Computed values

1. bcc silver: r²SCAN+rVV10 net moment 0.00 μB/atom
2. Au2SrZn9 in I41/amd, No. 141: r²SCAN volume 16.7 Å³/atom